DFT results

HSE06 hybrid DFT run on CoAsS (Pca21, no. 29) finished: enthalpy of formation = -0.50 eV/atom
DFT (PBEsol) run on HfZr7C4N (R3m, no. 160) finished: enthalpy of formation = -0.97 eV/atom
r2SCAN+D3(BJ) run on TaIrSi (Pnma) finished: enthalpy of formation = -0.91 eV/atom
HSE06 hybrid DFT run on CaTlSCl (R3m, no. 160) (remark: doubtful: it includes the strain energy of another functional's geometry) finished: enthalpy of formation = -1.67 eV/atom